Computed values

A surface Co atom (bonded to 7 Si, and to O of the adsorbate; 0.5 Å below the adsorbate-free surface's top heavy atom; one of 2 alike) beside intact adsorbed O3 on bare CoSi2(111), ending in a Si-Co-Si trilayer (coverage 0.91 per nm²) was studied in r2SCAN+rVV10 (remark: at best metastable, as a reacted form is lower), where its shortest bond length Co-Si equals 2.30 Å, its longest bond length Co-Si equals 2.39 Å and its bond length Co-O (to the adsorbate) equals 2.01 Å.